Simulation summary

| crystal | system | method | remark | result |
|---|---|---|---|---|
| amorphous HfO2 on amorphous InGa3Zn2O8 | In atom (bonded to 5 O at 2.07 to 2.33 Å; 2.9 Å from the defect's centre; 2.2 Å into the amorphous InGa3Zn2O8 from the interface) at a Ga vacancy with added 2 H (charge -1; 2.9 Å into the amorphous InGa3Zn2O8 from the interface) in a stack | HSE06 ΔSCF | atoms' shifts narrowly missed their lab check; one small model of the interface; includes a wider rearrangement of the stack | In 3d binding energy shift relative to the average inside the defect-free amorphous InGa<sub>3</sub>Zn<sub>2</sub>O<sub>8</sub> -0.04 eV |
| a-SiO<sub>2</sub> with 1.4 free OH/nm² | one impact of a neutral 35 eV Ar atom, incidence along the surface normal, lateral distance 0.34 Å to the O atom 0.6 Å below the top and 1.46 Å to the Si atom 1.2 Å below the top, slab temperature 0 K | r2SCAN molecular dynamics | the total energy wasn't well conserved; one trajectory, not a mean; a learned potential made the glass | energy of the most energetic O recoil in the target 17.12 eV; energy of the most energetic Si recoil in the target 2.05 eV; energy of the most energetic H recoil in the target 0.91 eV |
| theta-aluminum(III) oxide | Si substituting for Al, on Al bonded to 4 O at 1.77 Å on average, magnetization 0 μB per cell at charge +1 and 1 μB per cell at charge 0 | HSE06 | one charge is never the lowest (negative U); such barriers missed their lab check, and real ones can be far lower | ΔE<sub>b</sub> for hole capture, q = 0 (classical, from potential energy curves along the configuration coordinate) 1.66 eV |
| SiO2 on Si0.5Ge0.5(001) strained to Si | Si atom (bonded to 3 O at 1.64 to 1.66 Å and 1 Si at 2.51 Å; 1.3 Å from the defect's centre; 3.7 Å into the amorphous SiO2 from the interface) at an O vacancy (charge 0; 4.5 Å into the amorphous SiO2 from the interface) in a stack | HSE06 ΔSCF | atoms' shifts narrowly missed their lab check; one small model of the interface; the alloy is an ordered stand-in; the frozen core made Si's shifts 12% too large in test molecules; includes this model's interface dipole | Si 2p binding energy minus its average over interior sites of the Si<sub>0.5</sub>Ge<sub>0.5</sub> without the defect 3.93 eV |
| shorted capacitor of monoclinic (P21/c) ZrO2 (001) between Ni(001) electrodes | 8 cation planes thick, clamped to the polar phase's lattice, twofold axis a along the polar phase's long axis, fcc Ni strained to fit the film, abrupt single-domain model, planes counted from an interface, mean of both sides | r2SCAN+rVV10 | not checked against measurements | N(E<sub>F</sub>) in cation plane 1 0.058 per eV per cation; N(E<sub>F</sub>) in cation plane 2 0.0022 per eV per cation; N(E<sub>F</sub>) in cation plane 3 0.00015 per eV per cation; N(E<sub>F</sub>) in cation plane 4 8e-06 per eV per cation |
| a-In–Ga–Zn–O with cation ratio In:Ga:Zn = 3:1:2 | O atom (neighbours In at 2.06 Å (which has 6 O), Zn at 2.12 Å (5 O), Zn at 2.17 Å (5 O), In at 2.19 Å (4 O); H at 2.17 Å; 2.17 Å from the defect) at an O vacancy with one H 2.3 Å away (charge -1; as H on metal; the missing O was bonded to 3 In and 1 Ga; the metals nearest to the vacant site are Ga at 1.8 Å, In at 2.1 Å, In at 2.3 Å, In at 2.7 Å and Zn at 3.0 Å) | r2SCAN | not checked against measurements; a learned potential made the glass; the structure isn't a minimum in HSE06; it may ionize in a larger cell; metals trap two of the electrons, and in HSE06 such forms are almost never as stable as charge +1; without the cell's charged background, about 0.2 eV higher per unit of positive charge; with the core hole its sign may differ | O 1s binding energy shift in the initial-state approximation, relative to the O mean in the pristine film -0.74 eV; change in the atom's initial-state O 1s binding energy on introducing the defect -0.96 eV |
| Al(CH<sub>3</sub>)<sub>3</sub> on Al-terminated Al<sub>3</sub>Ta(110) with 5.7 I atoms per nm² preadsorbed | surface cell area 1.4 nm² | r2SCAN+rVV10//rev-vdW-DF2 | a rough estimate, and no saddle | energy barrier for the molecule to penetrate the adlayer, relative to the gas phase 0.13 eV |
| amorphous InGaZnO4 of low density (4.75 g/cm³) | H atom (neighbours Zn at 1.73 Å (which has 3 O), In at 1.87 Å (3 O); nearest O at 2.65 and 2.69 Å) at an O vacancy with one H 4.3 Å away (charge +1; as H on metal; the missing O was bonded to 2 In and 1 Ga; the metals nearest to the vacant site are Ga at 1.9 Å, In at 2.4 Å, In at 2.9 Å, Zn at 3.3 Å and Zn at 4.0 Å) | r2SCAN | such values missed their lab check, which had only other elements; a learned potential made the glass | ²H QCC (C_Q) 0.050 MHz; EFG tensor asymmetry 0.55 |